First-principles data

Q: What does PET-OMat-S (machine-learned potential) give for Cs2LiSbIBr5 [#8] (remark: doubtful: the cell and its end members may not have kept one structure)?
A: The mixing enthalpy with respect to Amm2 Cs2LiSbBr6 and Amm2 Cs2LiSbI6 is -3.655 meV per atom.

Task: estimate the PBE result for Cs2LiSbI5Br [Pm] (remark: doubtful: the cell and its end members may not have kept one structure).
Answer: mixing enthalpy with respect to Amm2 Cs2LiSbBr6 and Amm2 Cs2LiSbI6 2.804 meV per atom